crystal & space group & case & theory & remark & isotropic ⁹¹Zr hyperfine coupling a [MHz] \\
\hline
monoclinic O2Zr & P21/c & Mo-on-Zr substitution (Mo_Zr), charge 0, spin 1, about C1 symmetry, nucleus: Zr with 7 O at 2.05 to 2.28 Å, 3.43 Å from the atom with the most spin & HSE & hardly checked against measurements for such a metal; the isotropic part is numerically unsure by about 3 MHz; the isotropic part lacks core polarization & -4.81 \\
ordered Hf0.5Zr0.5O2 & Pc & Fe-on-Hf substitution (Fe_Hf), polar orthorhombic phase, Hf and Zr in alternate (001) planes, charge +1, spin 5/2, about C1 symmetry, nucleus: Zr with 7 O at 2.03 to 2.25 Å, 3.31 Å from the atom with the most spin & DD-PBE0 on HSE06 geometries & hardly checked against measurements for such a metal; a lower, rearranged state exists; the isotropic part is numerically unsure by about 3 MHz; the isotropic part lacks core polarization & -2.16 \\